Simulation summary

- monoclinic ZrO2, Te incorporated on the O sublattice (TeO), charge -1, spin 1/2, on the O site with 3 Zr at a mean 2.09 Å, about C1 symmetry, nucleus: O with 4 Zr at 2.11 to 2.28 Å, 2.11 Å from the atom with the most spin: r²SCAN on HSE06 geometries nuclear quadrupole coupling constant of ¹⁷O -0.49 MHz, N↑ − N↓ in the atom's Voronoi cell 0.065 electrons
- 4H-SiC, vacancy–As defect pair (VSi–AsSi), on two quasi-cubic Si lattice sites, total spin moment 2 μB in the -1 charge state and 1 μB in the -2 charge state: HISS (remark: the spin is unsure; from an extrapolated curve; such barriers missed their lab check, and real ones can be far lower) classical barrier for electron capture at charge state -1 (configuration-coordinate diagram) 0.18 eV